With r2SCAN+rVV10 with HSE06 band edges, we obtain for the point defect F_Se in ScPSe3S (space group P-1, #2) (site 2i at 0.12 0.54 0.79) an unpaired-spin count for q = +1 of 0.00, an unpaired-spin count for q = 0 of 1 and an unpaired-spin count for q = -1 of 0.00.
Calculations on the point defect S_Se in Zn8Se7S (space group F-43m, #216) (site 4a at 0 0 0, in the growth that favours it most) with r2SCAN with HSE06 band edges yield a formation energy at the VBM for charge state 0 of 0.07 eV.
With r2SCAN with HSE06 band edges, we obtain for the point defect V_O in In2MoO6 (space group P4_2/mnm, #136) (site 4f at 0.28 0.28 0) (remark: further charges may be stable) a FWHM at 300 K of the luminescence from hole capture by a centre of charge +1 of 0.56 eV.
With r2SCAN+rVV10 with HSE06 band edges, we obtain for the point defect Cs_Ac in Cs2Ac2ZrSe6 (space group C2/m, #12) (in the growth that favours it most) (remark: further charges may be stable) a formation energy at the VBM for charge state +2 of 1.04 eV, a formation energy at the VBM for charge state +1 of 1.58 eV, a formation energy at the VBM for charge state 0 of 1.99 eV, a formation energy at the VBM for charge state -1 of 3.10 eV and a formation energy at the VBM for charge state -2 of 4.05 eV.
Calculations on an isolated Al solute atom in ZrIn3 (space group I4/mmm, #139) with DFT (r2SCAN) (remark: it replaces In; with a chemical potential of -0.13 eV for the replaced atom) yield a heat of solution ΔH_sol from the pure element of -0.14 eV.
Calculations on the (21-30) surface of Na3Ca3AlP4 (space group P63mc) (ending in Na (out of NaCa) over Ca, Na (out of NaAlP), P, P, Ca, Na, P, AlP (out of NaAlP), Ca (out of NaCa) and NaCa, from the bulk band edges) with hybrid DFT (HSE06) yield a valence band maximum below the vacuum level of 2.83 eV.
Calculations on the (001) NbW5 surface (space group Cmmm, #65) (NbW2 termination above 3 W and, on the other side, 3 W termination above NbW2) with DFT (r2SCAN) yield an averaged surface energy E_surf of 3.34 J/m² and a mean tensile surface stress averaged over in-plane directions of 4.5 N/m.
With r2SCAN+rVV10, we obtain for the (001) surface of SnGe3Te4 (space group Pmmm) (ending in half a plane of GeTe over GeTe and SnTe) a work function φ of 4.17 eV.
With DFT (r2SCAN), we obtain for the (112) surface of TbNi2B2C (space group I4/mmm) (ending in B over TbNi2C) a surface relaxation Δz of the outer B atoms (relative to the slab center, outward positive) of -0.19 angstrom.
Calculations on the (10-10) surface of HfMn6Sn6 (space group P6/mmm) (ending in HfMn2Sn2 over 2 Sn and, on the other side, ending in 2 Sn over 4 Mn) with DFT (r2SCAN) yield an averaged surface energy E_surf of 0.99 J/m² and a mean tensile surface stress averaged over in-plane directions of 0.9 N/m.
Calculations on the (31-2) surface of Co3Ni8 (space group C2/m) (ending in Co3Ni8 over Co3Ni8) with DFT (r2SCAN) yield a γ_surf of 2.20 J/m².
With hybrid DFT (HSE06), we obtain for a nearest-neighbor Cl_C–As_Si pair in 4H-SiC (space group P6_3mc, #186) (remark: As_Si–Cl_C(+4) may not be converged) an Eb (energy released on pairing) for As_Si[+1] + Cl_C[+3] -> (As_Si–Cl_C)[+4] of -2.07 eV.